## AgCa3Sr (No. 221)
DFT (r2SCAN) results
resistivity at 300 K: 19.9 μΩ cm

## MoK2Cl4Br2 (No. 139)
PET-OMat-S (machine-learned potential) results
lowest optical phonon at the zone centre (negative if imaginary): -40.63 cm⁻¹

## W3Mo (No. 71), same cell size and shape as TaW3
DFT-PBEsol results
lowest optical phonon at the zone centre (negative if imaginary): 120.9 cm⁻¹

## alpha-Sn (No. 227)
r²SCAN+rVV10 results
calculated band gap: 0.00 eV
expt.: band gap 0.0 eV (α, 0 K)